Simulation summary

compound  symmetry  theory  remark  computed Eg (direct) [eV]
InBN2  #156  PBE0  -  2.647
Sn2STe  #8  PW91  doubtful: the gap is so narrow that the bands may be crossed or inverted  0.115